First-principles data

Q: What does DFT-HSE06 give for Ta migration by the interstitial mechanism in diamond-cubic Ge in Fd-3m (path: the lowest for long-range travel, charge +1) (remark: the same calculation in r2SCAN missed its lab check)?
A: The volume of migration, defined as +∂Em/∂p is 16.6 Å3, the dE_m/dε for in-plane biaxial strain, (001) plane (ε > 0 in tension, min. over orientations) is -118 meV/%, the rate of change of the diffusion barrier with equibiaxial tensile strain in the (001) plane, highest value over orientations is -87 meV/%, the minimum strain derivative of the migration barrier over orientations, uniaxial stress along [110] (tensile strain positive) is -104 meV/% and the maximum strain derivative of the migration barrier over orientations, uniaxial stress along [110] (tensile strain positive) is -11 meV/%.

Task: estimate the PBEsol ΔSCF on r²SCAN+rVV10 geometries result for an F atom (in BF2; bonded to B; one of 2 alike) of reacted BF3 (split into CH3BF2 (with CH3 from the slab, with no bond to the surface) and F (on Si)) on CH3-terminated Si(111) (one CH3 per surface Si atom) (coverage 0.87 per nm²) (remark: its lab check passed, but had no case like this; other products may be lower).
Answer: F 1s BE (vs. E_vac of the adsorbate-free surface, one-point calibration to experiment) 691.78 eV

Task: estimate the DFT-r2SCAN result for V(Si)–F(C) in 4H-carborundum in P63mc, No. 186 (4H polytype, charge -1, on the Si site with 4 C at 1.88 to 1.89 Å and the C site with 4 Si at 1.88 to 1.90 Å).
Answer: Si Bader charge averaged over 2 atoms located 2.4 Å from the center of the defect 2.77 e, net Bader charge of one carbon atom located 2.5 Å from the centre of the defect -2.62 e, C Bader charge averaged over 2 atoms located 2.6 Å from the center of the defect -2.64 e, net Bader charge of one silicon atom located 2.7 Å from the centre of the defect 2.64 e, C Bader charge averaged over 2 atoms located 3.1 Å from the center of the defect -2.74 e and Si Bader charge averaged over 2 atoms located 3.2 Å from the center of the defect 2.75 e

Task: estimate the r²SCAN+rVV10 result for AlMeCl2 adsorbed on α-cristobalite SiO2(101) with 2.4 OSiMe3 and 2.4 OH per nm² (coverage 0.61 per nm², intact) (remark: distant slab atoms move, so it may depend on the cell's size; one of several forms of this termination).
Answer: surface preparation energy (distortion to the adsorption geometry) 0.49 eV, molecular deformation energy on adsorption 0.38 eV, adsorbate-surface interaction energy E_int at the adsorbed geometry -2.29 eV and ΔEc,nl on adsorption (nonlocal dispersion term) -0.52 eV

Q: What does r²SCAN+rVV10//rev-vdW-DF2 give for the reaction Ru(chd)(CO)2* → Ru(CO)2* + chd* on Ru(0001) (chd: 1,3-cyclohexadiene) (remark: this method puts whole depositions too far uphill)?
A: The reaction energy E_rxn, non-interacting separate adsorbates is -0.31 eV.

Task: estimate the r²SCAN+rVV10 result for the reaction Ga(CH3)2* → GaCH3* + CH3* (decomposition of an adsorbed fragment; the group's CH3 moves to a surface Ga atom that is three or more bonds from its site, and its Ga atom bonds to a surface N atom that is two bonds from its site) at two bonded surface atoms (Ga-H and N-Ga(CH3)2) on otherwise clean GaN(10-10) (1.32 nm² cell) (remark: this method missed its lab check on barriers).
Answer: activation energy barrier (Ea) 0.20 eV and reverse activation energy 0.40 eV

Task: estimate the unimolecular rate theory on ωB97M(2)//PBE0-D3(BJ) result for gaseous SiI3OC(CH3)(CHC(CH3)(O)) (10 Pa in 100 Pa of N2) (remark: the same calculation in ωB97M-V missed its lab check on main-group rates; faster routes may be missing).
Answer: lg(k_upper / s⁻¹) at 100 °C, one-step unimolecular decomposition, sum over channels -3.4, lg(k_upper / s⁻¹) at 200 °C, one-step unimolecular decomposition, sum over channels 0.9, lg(k_upper / s⁻¹) at 300 °C, one-step unimolecular decomposition, sum over channels 3.6, lg(k_upper / s⁻¹) at 400 °C, one-step unimolecular decomposition, sum over channels 5.5 and T(k_tot,upper = 0.01 s⁻¹) for one-step unimolecular decomposition 130 °C

Q: What does DFT-r2SCAN give for a Ga atom (bonded to 4 O at 1.83 to 1.86 Å) (the lower in coupling of 2 such) in amorphous indium gallium zinc oxide with an atomic ratio of In:Ga:Zn = 1:3:2 (defect-free, quenched sample 2) (remark: such values missed their lab check; a learned potential made the glass)?
A: The ⁷¹Ga quadrupole coupling C_Q (eQV_zz/h) is -6.7 MHz and the quadrupole asymmetry parameter η is 0.25.

Q: What does r²SCAN+rVV10 with PBEsol's Born charges and ε∞ give for Ruddlesden-Popper Sr4Ti3O10 with 1 Al for Ti and 1 Nb for Ti in 2 formula units (lowest arrangement found, stress-free, space group Cmmm, the ideal Ruddlesden-Popper cell's axes a ≤ b, single domain at 0 K and fixed strain) (remark: this method missed its lab check)?
A: The b-axis large-signal dielectric constant κ for a ±1 MV/cm field swing is 74.5, the induced polarization ΔP along b at E = 1 MV/cm is 6.51 μC/cm² and the Wst (1 MV/cm, E ∥ b) is 3.13 J/cm³.

Task: estimate the transition-state theory on ωB97M-V//r²SCAN+rVV10 result for the reaction O-H* + HfCl4 → O-HfCl3* + HCl at a full inhibitor layer of (dimethylamino)trimethylsilane (bound by SiMe3(NMe2) + H* → SiC3H9* + C2H7N; 2.5 per nm²) on amorphous HfO2 surface bearing 6.7 OH groups per nm² (1.19 nm² cell, gas at 10 Pa) (remark: not checked against measurements; one patch of a glass that a learned potential made; with estimated vibrations).
Answer: Arrhenius activation energy of the reaction from the adsorbed state at 250 °C 1.07 eV, log10(k/s⁻¹) from the adsorbed state at 250 °C 2.8, log kb (base 10, backward reaction, s⁻¹) at 250 °C 8.4 and log10 of the reactive sticking probability at 250 °C -1.0

Q: What does CCSD(T)//ωB97X-D3(BJ) give for the gas-phase dissociative electron attachment e⁻ + MoCl2(NH2) → MoCl2 + NH2⁻ (remark: not checked against measurements)?
A: The reaction threshold energy from thermochemistry at 0 K is 2.97 eV.

Task: estimate the ωB97M-V//ωB97X-D3(BJ) result for gas-phase fragmentation of the RhFCl2⁻ anion to RhCl2⁻ and atomic fluorine (remark: not checked against measurements; a ground state's spin is unsure).
Answer: energy of dissociation at 0 K 3.36 eV

Task: estimate the DFT-HSE06 result for Fe-doped 2H-MoS2 monolayer (free-standing) with Fe replacing Mo and a neighbouring adsorbed H atom (remark: a hybrid suits the metal reservoir poorly; not checked against measurements).
Answer: formation energy when neutral (from bcc Fe, H2 gas and bcc Mo) 3.85 eV

Task: estimate the DFT-HSE06 result for H(i)–La(Hf) in ordered Hf0.5Zr0.5O2 in Pc, No. 7 (an ordered alloy, in its lowest form at each charge) (remark: not checked against measurements).
Answer: (0/2−) transition level above the valence band 3.87 eV, pressure dependence of the (0/-2) level above EV, d(ET − EV)/dP 3 meV/GPa and ∂(E_CBM − ε(0/-2))/∂P 8 meV/GPa

Q: What does PBEsol (partly with r²SCAN force constants) + T-matrix and Boltzmann transport give for As(Ga) in ZnInGaO4 (IGZO) in R3m, No. 160 (ordered model, neutral, 1e20 defects/cm³, 300 K, relaxation-time approximation) (remark: the same calculation in r2SCAN missed its lab check; the real, disordered material conducts heat much less well)?
A: The frequency up to which the spectral thermal conductivity integrates to 50% of κ_lat is 1.3 THz and the phonon mean free path Λ corresponding to a normalized cumulative thermal conductivity of 50% is 230 nm.

Task: estimate the ωB97M(2)//PBE0-D3(BJ) result for the gas-phase reaction TaF5(NH3) → TaF5 + NH3 (remark: not checked against measurements).
Answer: DH_298 (bond dissociation enthalpy) 131.2 kJ mol⁻¹